Relaxed structures from a DFT study of interstitial O near the interface of monoclinic ZrO2(001) on amorphous SiO2

They can include metastable forms and reference structures, such as a clean host or a free molecule. Learned potentials proposed many of the starting structures, and made any amorphous part.

A periodic cell (O179Si39Zr50, charge +2), relaxed in r2SCAN:
268
Lattice="11.5549 0 0 0.1303 11.6515 0 0 0 26.6745" pbc="T T T"
O 10.604 1.846 0.1
O 0.572 4.107 0.051
O 2.923 8.693 0.107
O 8.035 8.901 0.103
O 3.485 11.395 0.073
O 1.204 6.796 0.21
O 6.211 4.169 0.294
O 2.819 2.27 0.515
O 0.621 9.375 0.507
O 7.521 0.24 0.643
O 9.77 5.335 0.557
Zr 5.75 11.463 0.636
O 5.501 7.015 0.819
Zr 3.562 6.8 0.987
Zr 10.103 9.069 0.971
Zr 0.815 2.241 1.226
Zr 7.832 4.516 1.209
Zr 9.215 0.78 1.391
Zr 4.778 3.194 1.374
Zr 0.164 5.624 1.582
Zr 2.448 10.169 1.554
Zr 6.891 8.038 1.657
O 1.213 0.299 1.798
O 8.38 2.701 1.805
O 3.646 4.891 1.773
O 5.908 9.784 1.889
O 10.768 7.418 2.042
O 5.528 1.458 2.383
O 10.226 10.774 2.428
O 7.832 6.201 2.471
O 0.935 3.802 2.561
O 3.328 8.429 2.604
O 8.706 8.725 2.731
O 10.918 1.755 2.754
O 6.36 4.047 2.824
O 1.749 6.322 2.836
O 3.911 11.045 2.799
O 8.224 0.56 3.317
O 3.576 2.853 3.273
O 10.448 5.163 3.271
O 1.277 9.805 3.323
O 5.971 7.641 3.532
Zr 7.209 2.306 3.684
Zr 2.664 4.634 3.72
Zr 9.591 7.021 3.722
Zr 0.349 11.639 3.669
Zr 4.891 9.407 3.761
Zr 4.028 1.043 4.031
Zr 8.755 10.375 4.096
Zr 10.957 3.372 4.154
Zr 6.395 5.725 4.159
Zr 1.802 7.988 4.156
O 1.969 0.773 4.442
O 8.94 3.078 4.51
O 4.379 5.437 4.491
O 6.723 10.118 4.477
O 11.339 7.604 4.622
O 5.919 1.306 5.071
O 1.321 3.637 5.142
O 8.292 5.963 5.148
O 10.643 10.61 5.09
O 3.685 8.296 5.207
O 11.247 1.455 5.36
O 6.66 3.791 5.398
O 9.033 8.434 5.406
O 4.416 10.774 5.398
O 2.1 6.095 5.457
O 3.635 2.021 5.976
O 10.592 4.392 6.026
O 1.402 8.986 6.048
O 8.361 11.349 5.981
O 6.023 6.616 6.104
Zr 1.62 1.711 6.294
Zr 6.347 11.028 6.318
Zr 8.549 4.073 6.362
Zr 3.987 6.405 6.391
Zr 10.942 8.683 6.382
Zr 9.981 0.419 6.716
Zr 5.381 2.758 6.718
Zr 0.785 5.092 6.795
Zr 7.774 7.392 6.805
Zr 3.163 9.716 6.799
O 8.982 2.214 7.115
O 6.751 9.163 7.13
O 2.124 11.474 7.082
O 4.4 4.548 7.162
O 11.426 6.89 7.298
O 6.272 1.046 7.716
O 10.983 10.368 7.714
O 1.715 3.382 7.761
O 8.652 5.694 7.828
O 4.038 8 7.836
O 0.121 1.322 7.984
O 7.065 3.662 8.018
O 4.833 10.601 7.992
O 2.487 5.959 8.1
O 9.453 8.256 8.077
O 8.931 0.119 8.583
O 4.394 2.472 8.636
O 11.309 4.749 8.733
O 6.729 7.102 8.777
O 2.123 9.39 8.794
Zr 7.898 1.849 8.92
Zr 1.087 11.195 8.938
Zr 3.408 4.224 9.002
Zr 5.724 8.876 8.992
Zr 10.335 6.574 9.118
Zr 4.727 0.59 9.336
Zr 0.334 2.908 9.356
Zr 7.177 5.238 9.449
Zr 9.464 9.929 9.379
Zr 2.497 7.511 9.473
O 2.708 0.369 9.642
O 9.72 2.794 9.648
O 7.46 9.694 9.713
O 5.121 4.996 9.915
O 0.502 7.237 10.025
O 6.622 0.847 10.335
O 11.371 10.186 10.302
O 2.131 3.137 10.366
O 9.026 5.474 10.487
O 4.395 7.821 10.534
O 0.461 1.02 10.588
O 7.342 3.376 10.58
O 5.212 10.306 10.574
O 9.36 1.788 10.658
O 2.789 5.613 10.717
O 9.662 8.049 10.794
O 4.36 1.532 11.214
O 9.059 10.967 11.233
O 11.376 3.737 11.385
Zr 2.342 1.133 11.595
O 2.1 8.536 11.626
Zr 7.151 10.61 11.633
Zr 9.285 3.746 11.671
Zr 4.752 5.948 11.714
O 6.733 6.116 11.65
Zr 11.415 8.519 11.795
Zr 10.641 0.177 11.94
Zr 6.203 2.244 11.862
Zr 1.62 4.482 12.05
Zr 4.124 9.504 12.082
O 2.904 10.959 12.114
O 7.343 8.798 12.35
Zr 8.369 7.141 12.467
O 4.976 3.855 12.592
O 1.653 7.491 12.565
O 10.963 10.076 12.826
O 7.264 0.725 12.985
O 2.549 2.841 12.969
O 7.738 3.111 13.103
O 0.774 0.621 13.202
O 9.764 1.576 13.215
O 9.516 5.049 13.16
O 4.181 7.759 13.239
O 5.505 10.664 13.168
O 3.194 5.522 13.29
O 10.499 7.305 13.273
O 0.604 5.337 13.499
Si 4.014 3.054 13.662
O 4.784 1.58 13.754
Si 8.289 1.742 13.826
Si 2.834 7.018 13.754
Si 10.698 5.812 13.978
O 1.55 9.889 14.343
Si 5.069 0.053 14.384
O 8.123 7.046 14.441
Si 0.824 11.375 14.552
O 3.88 3.613 15.12
O 3.922 11.061 15.085
O 2.24 7.474 15.169
O 10.892 11.15 15.19
O 8.112 1.772 15.434
O 6.139 0.225 15.547
O 10.626 5.486 15.554
Si 1.565 8.895 15.642
O 9.038 9.223 15.616
O 1.556 0.414 15.758
Si 8.323 7.77 15.87
O 11.581 8.756 16.077
Si 10.41 9.903 16.124
Si 6.833 1.412 16.406
Si 2.929 11.205 16.358
O 6.879 7.93 16.542
O 5.888 2.729 16.569
Si 4.526 3.624 16.602
O 2.451 9.689 16.752
O 4.735 5.192 16.898
O 9.189 6.965 16.998
Si 10.424 5.931 17.115
O 3.493 0.341 17.564
O 3.402 2.995 17.564
O 0.232 6.643 17.608
O 10.245 10.445 17.613
O 4.65 7.771 17.728
O 7.172 0.805 17.855
Si 6.154 8.392 17.9
O 6.373 9.984 17.974
Si 4.242 6.227 18.055
O 10.163 4.76 18.239
O 2.666 6.105 18.28
Si 3.067 1.668 18.419
O 1.501 1.557 18.75
Si 1.223 6.483 18.874
Si 7.046 11.172 18.85
Si 10.094 10.718 19.192
O 6.72 7.774 19.298
O 5.045 5.741 19.365
O 8.495 10.806 19.494
O 10.749 0.425 19.557
O 4.005 1.733 19.711
Si 10.825 4.443 19.729
O 1.31 7.866 19.679
O 0.636 5.314 19.821
Si 0.368 1.473 19.915
O 11.196 2.901 19.971
O 10.809 9.519 20.018
O 5.942 11.446 19.993
Si 6.22 6.501 20.166
O 7.459 5.511 20.398
O 1.796 10.273 20.524
Si 0.712 9.055 20.569
Si 4.813 0.807 20.757
O 9.859 4.845 20.965
O 1.144 1.041 21.294
O 3.651 0.052 21.631
O 5.832 1.761 21.555
Si 8.401 5.011 21.612
O 5.561 6.885 21.605
Si 2.18 11.376 21.666
O 5.29 4.256 22.064
O 0.564 8.589 22.118
O 7.8 3.589 22.18
Si 6.287 3.03 22.419
Si 5.112 5.75 22.671
O 8.39 6.157 22.787
O 1.72 10.724 23.104
O 3.615 5.869 23.205
Si 0.776 9.426 23.483
O 6.094 2.498 23.95
O 6.079 5.866 23.969
Si 7.492 6.608 24.074
O 10.898 9.88 24.06
O 7.258 8.189 24.309
O 10.233 0.691 24.396
O 1.736 4.718 24.417
O 11.367 2.988 24.469
O 3.565 1.429 24.639
Si 3.255 5.186 24.634
O 1.384 8.478 24.65
O 8.39 10.479 24.555
O 10.809 5.507 24.823
Si 4.842 2.432 24.946
Si 9.916 10.851 24.868
O 4.164 3.89 25.021
Si 0.359 4.372 25.112
Si 11.208 1.611 25.253
Si 7.393 9.454 25.325
O 8.236 6.039 25.415
O 1.149 1.057 25.724
O 3.487 6.218 25.807
Si 9.794 6.229 25.846
O 6.047 10.233 25.75
Si 2.785 1.075 26.019
O 10.24 7.745 26.077
Si 1.423 8.28 26.245
O 5.277 1.819 26.409
O 10.066 10.852 26.494

A periodic cell (O179Si39Zr50, charge +2, net moment 2 μB), relaxed in r2SCAN:
268
Lattice="11.5549 0 0 0.1303 11.6515 0 0 0 26.6745" pbc="T T T"
O 0.571 4.094 0.048
O 10.611 1.836 0.119
O 2.927 8.672 0.082
O 8.049 8.886 0.104
O 3.491 11.387 0.06
O 1.196 6.786 0.186
O 6.26 4.148 0.305
O 2.832 2.266 0.496
O 9.775 5.334 0.533
O 0.63 9.369 0.479
O 7.533 0.254 0.633
Zr 5.767 11.461 0.645
O 5.51 7.037 0.794
Zr 3.576 6.795 0.984
Zr 10.122 9.056 0.972
Zr 0.832 2.229 1.229
Zr 7.874 4.497 1.23
Zr 9.229 0.759 1.406
Zr 4.804 3.179 1.359
Zr 2.464 10.156 1.531
Zr 0.177 5.609 1.567
Zr 6.914 8.021 1.657
O 1.24 0.294 1.799
O 8.427 2.691 1.849
O 3.705 4.888 1.779
O 5.964 9.787 1.907
O 10.791 7.404 2.041
O 5.552 1.452 2.374
O 10.248 10.761 2.444
O 7.848 6.193 2.47
O 0.953 3.796 2.552
O 3.357 8.431 2.586
O 8.734 8.712 2.744
O 10.949 1.734 2.77
O 6.394 4.028 2.843
O 1.785 6.306 2.801
O 3.939 11.036 2.776
O 3.573 2.828 3.231
O 10.434 5.127 3.236
O 8.224 0.529 3.313
O 1.279 9.783 3.272
O 5.976 7.621 3.519
Zr 7.242 2.292 3.703
Zr 2.696 4.621 3.702
Zr 9.621 7.005 3.724
Zr 0.384 11.626 3.677
Zr 4.929 9.407 3.752
Zr 4.051 1.037 4.019
Zr 1.832 7.984 4.123
Zr 8.796 10.367 4.117
Zr 10.984 3.362 4.155
Zr 6.419 5.715 4.164
O 2 0.739 4.454
O 4.411 5.391 4.511
O 6.777 10.078 4.511
O 8.978 2.992 4.586
O 11.373 7.562 4.622
O 5.942 1.298 5.072
O 1.341 3.632 5.123
O 8.318 5.949 5.144
O 10.678 10.603 5.12
O 3.711 8.284 5.188
O 11.282 1.44 5.384
O 6.711 3.78 5.425
O 2.131 6.092 5.433
O 9.085 8.425 5.417
O 4.466 10.778 5.374
O 3.661 2.066 5.924
O 1.42 9.053 5.935
O 10.616 4.435 5.977
O 8.407 11.409 6
O 6.048 6.639 6.09
Zr 1.651 1.717 6.303
Zr 6.391 11.029 6.321
Zr 8.597 4.062 6.38
Zr 4.009 6.387 6.391
Zr 10.998 8.672 6.376
Zr 5.4 2.747 6.725
Zr 10.047 0.392 6.776
Zr 0.819 5.09 6.776
Zr 7.802 7.39 6.794
Zr 3.186 9.704 6.758
O 2.231 11.514 7.116
O 4.471 4.555 7.188
O 6.845 9.185 7.164
O 9.185 2.274 7.306
O 11.477 6.9 7.306
O 6.345 1.054 7.726
O 1.689 3.385 7.744
O 8.682 5.702 7.808
O 4.094 8.013 7.823
O 11.027 10.331 7.772
O 0.171 1.269 7.985
O 7.132 3.633 8.044
O 4.896 10.59 7.973
O 2.522 5.95 8.072
O 9.482 8.245 8.098
O 2.038 9.318 8.535
O 4.337 2.411 8.571
O 8.99 0.067 8.679
O 11.223 4.715 8.655
O 6.768 7.087 8.757
Zr 1.171 11.154 8.931
Zr 7.998 1.856 8.962
Zr 3.409 4.227 9.002
Zr 5.793 8.88 9.001
Zr 10.331 6.544 9.084
Zr 4.807 0.576 9.313
Zr 0.242 2.917 9.36
Zr 7.192 5.24 9.457
Zr 2.626 7.584 9.463
Zr 9.528 9.848 9.463
O 2.818 0.148 9.737
O 7.53 9.645 9.813
O 5.199 4.886 9.937
O 0.571 7.151 10.009
O 9.775 2.154 10.249
O 6.685 0.831 10.342
O 2.058 3.211 10.32
O 9.058 5.431 10.444
O 0.595 1.049 10.472
O 4.503 7.785 10.46
O 11.39 10.246 10.49
O 7.485 3.304 10.586
O 5.239 10.295 10.583
O 2.914 5.619 10.656
O 9.831 8.011 10.794
O 4.384 1.623 11.105
O 2.173 8.936 11.115
O 11.339 3.885 11.289
O 9.138 10.942 11.387
Zr 2.407 1.173 11.54
Zr 10.473 0.579 11.554
O 6.795 6.151 11.625
Zr 0.219 8.296 11.642
Zr 9.285 3.758 11.718
Zr 4.781 5.939 11.7
Zr 7.135 10.577 11.714
Zr 6.192 2.257 11.848
Zr 1.577 4.619 12.046
Zr 3.908 9.547 11.963
O 1.512 6.901 12.48
Zr 8.471 7.122 12.496
O 7.557 8.838 12.455
O 3.01 11.212 12.456
O 4.995 3.855 12.553
O 0.408 0.387 12.934
O 2.529 2.87 12.895
O 7.288 0.768 12.956
O 9.68 1.856 13.024
O 3.981 7.801 13.099
O 5.52 10.643 13.136
O 7.613 3.203 13.159
O 9.477 5.104 13.178
O 10.639 7.264 13.248
O 3.302 5.436 13.308
Si 3.985 3.09 13.607
Si 2.696 6.914 13.591
O 4.752 1.587 13.66
O 0.49 4.902 13.663
Si 8.233 1.839 13.799
Si 10.736 5.758 14.014
O 1.161 9.651 13.99
Si 4.991 0.048 14.299
Si 0.556 11.196 14.292
O 8.157 7.03 14.462
O 10.601 10.927 14.849
O 2.075 7.368 15.015
O 3.839 11.045 14.992
O 3.873 3.553 15.099
O 1.321 0.228 15.448
O 8.102 1.737 15.403
Si 1.335 8.749 15.406
O 6.042 0.252 15.487
O 10.576 5.58 15.604
O 8.809 9.214 15.787
O 11.059 2.579 15.884
Si 8.198 7.699 15.925
O 11.377 8.661 15.937
Si 10.254 9.847 16.049
Si 2.727 11.127 16.141
Si 6.793 1.383 16.359
O 2.244 9.603 16.437
O 6.714 7.788 16.52
O 5.89 2.72 16.568
Si 4.502 3.578 16.582
O 10.66 2.002 16.864
O 4.684 5.142 16.91
O 9.052 6.925 17.082
Si 10.343 5.958 17.168
O 3.168 0.254 17.404
O 3.367 2.911 17.506
O 10.375 10.569 17.469
O 0.104 6.726 17.708
O 4.51 7.739 17.728
O 7.141 0.732 17.787
Si 6.025 8.338 17.867
O 6.292 9.928 17.904
Si 4.141 6.178 18.041
O 10.131 4.729 18.241
O 2.559 6.02 18.211
Si 2.966 1.582 18.323
O 1.422 1.606 18.747
Si 7.038 11.086 18.77
Si 1.171 6.456 18.893
Si 10.131 10.688 19.072
O 6.605 7.754 19.273
O 8.52 10.679 19.315
O 4.925 5.729 19.378
O 3.998 1.514 19.536
O 10.718 0.39 19.572
Si 10.776 4.416 19.736
O 1.38 7.804 19.736
O 0.595 5.272 19.829
O 10.859 9.457 19.841
Si 0.32 1.461 19.93
O 11.115 2.872 20.021
O 6.015 11.368 19.99
Si 6.126 6.482 20.15
O 7.377 5.498 20.362
Si 0.721 9.033 20.526
O 1.795 10.257 20.49
Si 4.82 0.728 20.674
O 9.796 4.856 20.943
O 1.14 1.017 21.279
O 5.768 1.787 21.428
O 3.66 0.016 21.591
Si 8.332 5.008 21.573
O 5.51 6.878 21.604
Si 2.186 11.354 21.637
O 7.745 3.577 22.132
O 5.24 4.252 22.064
O 0.494 8.624 22.083
Si 6.234 3.007 22.356
Si 5.081 5.745 22.678
O 8.335 6.157 22.743
O 1.733 10.701 23.076
O 3.589 5.867 23.223
Si 0.766 9.423 23.462
O 6.058 2.42 23.869
O 6.058 5.865 23.968
Si 7.475 6.605 24.055
O 10.908 9.89 24.073
O 7.245 8.184 24.306
O 10.216 0.689 24.413
O 1.749 4.647 24.418
O 11.335 2.981 24.477
O 3.552 1.411 24.623
Si 3.256 5.147 24.639
O 1.381 8.461 24.617
O 8.393 10.464 24.562
O 10.836 5.515 24.81
Si 4.843 2.395 24.913
Si 9.914 10.846 24.881
O 4.199 3.868 25.001
Si 0.358 4.356 25.109
Si 11.198 1.605 25.265
Si 7.394 9.439 25.331
O 8.253 6.035 25.372
O 1.145 1.053 25.723
O 3.479 6.166 25.825
Si 9.803 6.229 25.822
O 6.053 10.22 25.766
Si 2.784 1.066 26.009
O 10.246 7.744 26.07
Si 1.425 8.266 26.217
O 5.292 1.803 26.381
O 10.066 10.844 26.508

A periodic cell (O179Si39Zr50), relaxed in r2SCAN:
268
Lattice="11.5549 0 0 0.1303 11.6515 0 0 0 26.6745" pbc="T T T"
O 0.559 4.118 0.044
O 10.61 1.85 0.092
O 2.909 8.707 0.082
O 8.028 8.919 0.103
O 3.491 11.414 0.064
O 1.19 6.801 0.2
O 6.207 4.195 0.303
O 2.797 2.293 0.485
O 9.753 5.344 0.548
O 0.605 9.381 0.487
O 7.512 0.29 0.558
O 5.496 7.074 0.748
Zr 5.747 11.492 0.653
Zr 3.57 6.824 0.978
Zr 10.093 9.074 0.979
Zr 0.806 2.249 1.238
Zr 7.828 4.523 1.229
Zr 9.193 0.787 1.372
Zr 4.77 3.208 1.383
Zr 2.439 10.177 1.546
Zr 0.153 5.63 1.589
Zr 6.878 8.046 1.667
O 1.214 0.317 1.786
O 8.393 2.715 1.801
O 3.667 4.927 1.772
O 5.932 9.819 1.895
O 10.755 7.42 2.03
O 5.501 1.454 2.352
O 10.205 10.782 2.401
O 7.805 6.207 2.472
O 0.917 3.809 2.553
O 3.317 8.436 2.576
O 8.699 8.717 2.725
O 10.909 1.75 2.759
O 6.354 4.03 2.839
O 1.736 6.318 2.826
O 3.895 11.044 2.794
O 8.156 0.544 3.223
O 3.539 2.859 3.225
O 10.417 5.159 3.254
O 1.248 9.808 3.268
O 5.914 7.627 3.487
Zr 7.207 2.302 3.704
Zr 2.653 4.648 3.731
Zr 9.581 7.028 3.741
Zr 0.346 11.648 3.681
Zr 4.886 9.426 3.771
Zr 4 1.062 4.03
Zr 1.792 8.006 4.143
Zr 8.743 10.399 4.083
Zr 10.938 3.38 4.168
Zr 6.379 5.731 4.183
O 1.947 0.775 4.443
O 8.928 3.042 4.534
O 4.373 5.399 4.517
O 6.723 10.068 4.497
O 11.332 7.59 4.605
O 5.886 1.339 5.035
O 1.299 3.661 5.123
O 8.283 5.969 5.148
O 10.622 10.624 5.065
O 3.67 8.324 5.182
O 11.226 1.452 5.381
O 6.665 3.814 5.43
O 2.103 6.119 5.447
O 9.039 8.445 5.413
O 4.439 10.813 5.385
O 8.336 11.499 5.823
O 3.608 2.096 5.918
O 1.373 9.064 5.94
O 10.572 4.398 6.01
O 6.004 6.685 6.064
Zr 1.602 1.751 6.334
Zr 6.355 11.057 6.325
Zr 8.542 4.074 6.399
Zr 3.967 6.413 6.426
Zr 10.943 8.685 6.391
Zr 9.972 0.412 6.737
Zr 5.336 2.782 6.737
Zr 0.783 5.109 6.811
Zr 7.762 7.402 6.825
Zr 3.135 9.736 6.782
O 2.18 11.541 7.091
O 8.983 2.199 7.169
O 4.433 4.597 7.212
O 6.827 9.229 7.181
O 11.427 6.914 7.286
O 6.197 1.094 7.679
O 10.948 10.359 7.687
O 1.673 3.417 7.75
O 8.636 5.698 7.82
O 4.029 8.034 7.811
O 0.165 1.334 7.974
O 4.837 10.597 7.99
O 7.088 3.652 8.063
O 2.472 5.973 8.095
O 9.441 8.227 8.105
O 8.518 11.349 8.328
O 4.271 2.458 8.585
O 2 9.374 8.551
O 11.251 4.763 8.673
O 6.678 7.069 8.711
Zr 1.071 11.208 8.935
O 9.508 0.405 8.963
Zr 7.943 1.912 8.981
Zr 3.343 4.256 9.046
Zr 5.715 8.884 9.016
Zr 10.321 6.552 9.138
Zr 4.713 0.611 9.325
Zr 0.163 2.942 9.422
Zr 7.148 5.263 9.496
Zr 2.509 7.624 9.503
Zr 9.46 9.8 9.51
O 2.7 0.241 9.732
O 9.692 2.649 9.887
O 5.138 4.927 9.949
O 7.447 9.453 9.912
O 0.53 7.155 10.003
O 6.631 0.845 10.301
O 11.368 10.164 10.302
O 2.025 3.204 10.373
O 9.004 5.469 10.498
O 4.44 7.808 10.457
O 0.42 1 10.61
O 7.373 3.313 10.601
O 5.181 10.321 10.589
O 2.851 5.647 10.714
O 9.766 8.009 10.81
O 4.332 1.63 11.13
O 2.119 8.926 11.176
O 9.009 10.989 11.247
O 11.34 3.924 11.348
Zr 2.301 1.219 11.602
O 6.742 6.193 11.627
Zr 9.277 3.679 11.677
Zr 4.738 5.969 11.726
Zr 7.096 10.504 11.727
Zr 0.13 8.335 11.801
Zr 6.154 2.208 11.857
Zr 10.81 11.617 11.92
Zr 3.861 9.551 11.97
Zr 1.559 4.641 12.119
O 3.037 11.247 12.422
Zr 8.47 7.089 12.508
O 5.016 3.866 12.582
O 7.602 8.834 12.569
O 1.482 6.954 12.664
O 11.055 9.911 12.804
O 9.675 1.66 12.883
O 2.548 2.91 12.939
O 7.238 0.684 12.963
O 7.648 3.1 13.125
O 4.019 7.797 13.098
O 0.677 0.637 13.234
O 9.434 4.975 13.202
O 5.48 10.602 13.184
O 10.569 7.119 13.273
O 3.31 5.464 13.377
Si 4.01 3.099 13.628
O 4.771 1.589 13.69
Si 8.277 1.725 13.723
O 0.482 4.843 13.749
Si 2.735 6.956 13.683
Si 10.673 5.634 14.036
Si 5.035 0.05 14.329
O 1.586 9.896 14.344
O 8.179 6.969 14.502
Si 0.826 11.369 14.555
O 3.91 3.543 15.134
O 10.871 11.11 15.139
O 2.3 7.48 15.16
O 3.929 11.121 15.15
O 8.208 1.693 15.349
O 6.135 0.257 15.481
O 10.491 5.425 15.634
Si 1.611 8.876 15.625
O 9.051 9.19 15.655
O 1.514 0.391 15.803
Si 8.342 7.732 15.9
O 11.62 8.74 16.068
Si 10.437 9.869 16.104
Si 6.898 1.4 16.315
Si 2.914 11.205 16.387
O 6.004 2.754 16.527
O 6.883 7.908 16.548
Si 4.61 3.606 16.574
O 2.463 9.678 16.763
O 4.778 5.183 16.877
O 9.182 6.987 17.101
Si 10.385 5.91 17.17
O 3.435 0.32 17.638
O 3.522 2.982 17.584
O 0.231 6.588 17.617
O 10.31 10.455 17.588
O 4.655 7.758 17.739
O 7.228 0.783 17.774
Si 6.16 8.383 17.894
Si 4.262 6.203 18.033
O 6.386 9.975 17.97
O 10.136 4.756 18.323
O 2.686 6.072 18.283
Si 3.089 1.693 18.439
O 1.514 1.689 18.765
Si 7.085 11.183 18.796
Si 1.237 6.45 18.868
Si 10.137 10.729 19.157
O 5.071 5.717 19.345
O 6.722 7.775 19.303
O 10.8 0.433 19.535
O 8.535 10.821 19.452
O 1.318 7.841 19.667
O 4.002 1.743 19.753
Si 10.831 4.445 19.789
O 0.66 5.292 19.843
Si 0.394 1.497 19.926
O 5.994 11.493 19.949
O 10.838 9.529 20
O 11.176 2.899 20.064
Si 6.226 6.493 20.155
O 7.475 5.516 20.406
Si 0.734 9.042 20.548
O 1.834 10.247 20.507
Si 4.847 0.804 20.751
O 9.88 4.875 21.031
O 1.193 1.019 21.279
O 3.698 0.008 21.615
O 5.855 1.754 21.572
Si 8.404 5.033 21.637
O 5.548 6.876 21.587
Si 2.222 11.349 21.648
O 5.286 4.253 22.057
O 0.572 8.585 22.099
O 7.801 3.608 22.199
Si 6.29 3.036 22.429
Si 5.099 5.749 22.661
O 8.37 6.19 22.796
O 1.748 10.703 23.083
O 3.598 5.873 23.183
Si 0.778 9.423 23.467
O 6.091 2.515 23.958
O 6.061 5.876 23.96
O 10.9 9.903 24.021
Si 7.467 6.63 24.086
O 7.223 8.206 24.317
O 10.222 0.699 24.387
O 1.712 4.737 24.401
O 11.367 2.989 24.464
O 8.388 10.472 24.536
O 3.56 1.442 24.626
Si 3.231 5.203 24.621
O 1.365 8.472 24.636
O 10.781 5.503 24.814
Si 4.828 2.452 24.946
Si 9.912 10.853 24.854
O 4.148 3.909 24.988
Si 0.342 4.379 25.112
Si 11.208 1.609 25.248
Si 7.378 9.474 25.334
O 8.217 6.053 25.413
O 1.147 1.036 25.689
O 6.035 10.257 25.746
O 3.467 6.237 25.787
Si 9.778 6.239 25.844
Si 2.777 1.086 26.008
O 10.225 7.754 26.058
Si 1.409 8.283 26.238
O 5.26 1.852 26.405
O 10.063 10.849 26.473
